Simulation summary

Formula  Symmetry  System  Method  Result
Mo3InS3  P63/m  (0001) surface, 6.6 Å film  PBEsol  work function 4.3 eV
Ag6TeO8  R-3  Ag_i^{×} defect, 30-atom cell, chemical potentials of the pure elements  PBEsol  formation energy 1.1 eV